{"formula": "Ir3Ni", "sg": "P-6m2", "case": "(11-20) surface, 4.0 Å film", "xc": "r²SCAN", "mean distance to the nearest neighbour [Å]": 2.430, "distance between the film's outermost nuclei [Å]": 2.461, "shortest distance between two atoms [Å]": 2.322}
{"formula": "HfTi2N", "sg": "Cmmm", "case": "Cr substituting for Ti, 1 in 18", "xc": "GGA-PBEsol", "density of states within about 0.4 eV of the Fermi level [states/eV per atom]": 0.558}
{"formula": "PdNi4", "case": "(100) thin film, about 7 Å thick ({211} on the underlying cubic axes)", "xc": "WC", "net moment [μB/atom]": 0.61}
{"formula": "(100)-oriented Co2Zn2Ga surface", "sg": "P4/mbm, No. 127", "case": "5.9 Å film", "xc": "HISS", "net moment [μB/atom]": 0.68}
{"formula": "MgSn5Te6", "sg": "C2/m, No. 12", "xc": "HSE06", "calculated smallest direct gap [eV]": 0.665, "hole mass (harmonic mean over directions) [m_e]": 0.127}
{"formula": "FeCu8", "sg": "I4/mmm", "case": "(100) surface, 7.6 Å film", "xc": "r2SCAN+rVV10", "remark": "not the ground state", "work function [eV]": 4.58}
{"formula": "ScPoBr", "sg": "Pmmn, No. 59", "xc": "r2SCAN+D3(BJ)-ATM", "remark": "doubtful", "hole mass (harmonic mean over directions) [m_e]": 0.304}
{"formula": "Sr2SnO4", "sg": "Cmce", "case": "Pb substituting for Sr, 1 in 8", "xc": "HSE06", "substitution energy [eV]": 4.18}
{"formula": "Hg8N4I3Cl", "sg": "P-3m1, No. 164", "xc": "GGA-PBEsol", "energy of formation [eV/atom]": 0.14}
{"formula": "gersdorffite-Pca21 (nickel arsenic sulfide)", "case": "(100) surface, 11.2 Å film", "xc": "HSE12s", "calculated band gap [eV]": 0.00}
{"formula": "(100)-oriented CoNiCu surface", "sg": "P4/nmm, No. 129", "case": "4.9 Å film", "xc": "PBEsol+DMFT", "largest lasting moment of a d shell in the paramagnet [μB]": 1.435, "largest instantaneous moment of a d shell [μB]": 1.804, "mass enhancement of the quasiparticles": 3.285}
{"formula": "(110)-oriented MgSc5Ir4 surface", "sg": "P4/mmm, No. 123", "case": "8.9 Å film", "xc": "HSE06", "calculated band gap [eV]": 0.00}
{"formula": "CaMg2Al2N4", "sg": "Cm", "case": "neutral Ca-on-Mg antisite (4-fold site), 27-atom cell, from the pure elements", "xc": "MACE-MPA-0 (machine-learned potential)", "defect formation energy [eV]": 0.80}
{"formula": "(100)-oriented CaMnF6 surface", "sg": "C2/m, No. 12", "case": "3.9 Å film", "xc": "GGA-PBEsol", "ionization energy [eV]": 7.45}
{"formula": "Ga2Te2BrI", "sg": "Cm, No. 8", "case": "neutral Br monovacancy, 36-atom cell", "xc": "PBEsol+D3(BJ)", "net spin moment of the cell [μB]": 1, "largest spin moment on one atom [μB]": 0.436}
{"formula": "In2PSb", "sg": "Cm, No. 8", "xc": "r²SCAN", "energy of formation [eV/atom]": -0.27}